With r²SCAN, we obtain for K$_3$NbO$_2$S$_2$ (space group Fmm2) a m$_h$* (harmonic average over directions) of 1.891 m_0.